Computed values

| Crystal | System | Functional | Remark | Result |
|---|---|---|---|---|
| Zn2SnO4 (P4122) with 25% Si substitution for Sn (3.1×10²¹ cm⁻³) | periodic charge-neutral doping, pristine r2SCAN lattice constants, SOC not included | TASK on r2SCAN geometries | not checked against measurements | VBM energy of the doped crystal relative to the pristine VBM, after alignment at the host cores 0.082 eV; spectral weight PKm(k) of the valence band edge state 93 %; Si character of the VBM 0.1 %; change in CBM energy due to doping, with the host atom cores as reference 0.133 eV; spectral weight retained by the conduction band edge 99 %; CBM weight on Si 2.3 % |
| InAlP2 (P-4m2) with Sn on 12.5% of the In sites (1.4×10²¹ cm⁻³) | ordered alloy, periodic array of neutral dopants, at the undoped r2SCAN lattice, no spin-orbit coupling | TASK on r2SCAN geometries | not checked against measurements; its carriers are neither clearly free nor bound | VBM energy of the doped crystal relative to the pristine VBM, after alignment at the host cores -0.055 eV; spectral weight PKm(k) of the valence band edge state 99 %; Sn character of the VBM 1.2 %; VB edge exchange splitting (minority spin minus majority spin) 0.025 eV; change in CBM energy due to doping, with the host atom cores as reference -0.123 eV; spectral weight retained by the conduction band edge 98 % |